Calculated properties

cubic KSrP in F-43m was studied in DFT-HSE06, where its me* equals 0.24 m_e. tetragonal BeZnS2 in P-4m2 was studied in DFT (LDA), where its E_mix (ref. ZnS and BeS, both F-43m) equals 28.97 meV/atom. Within DFT-r2SCAN, cubic NbNi3 in Pm-3n is found to have a volumetric mass density of 9.082 g/cm^3, an average nearest-neighbor distance of 2.376 Å, a length of lattice vector a of 4.616 Å and a mean Nb-site bond distance (CN = 12) of 2.580 Å. Within DFT-r2SCAN, CsAcSeTe in R3m is found to have a length of lattice vector a of 4.759 Å, a length of lattice vector c of 26.11 Å, a volumetric mass density of 5.510 g/cm^3 and an average nearest-neighbor distance of 3.357 Å. hexagonal CdZn2S3 in P63mc was studied in DD-PBE0, where its theoretical minimum direct band gap equals 2.839 eV. Ga5P4Sb in I-4m2 (on the lattice of In5P4Sb) was studied in DFT-HSE06, where its theoretical bandgap equals 0.00 eV. orthorhombic ordered In0.2Al0.8Sb in Imm2 (biaxially strained by -1.5% in the (001) plane) was studied in DFT-r2SCAN, where its lowest zone-centre optic mode frequency (negative when imaginary) equals 43.33 cm^-1, its direction-averaged optical dielectric constant equals 10.81 and its static refractive index n(0) averaged over directions equals 3.289. Within DFT-HSE06, cubic gallium orthoniobate in F-43m is found to have a theoretical bandgap of 6.57 eV.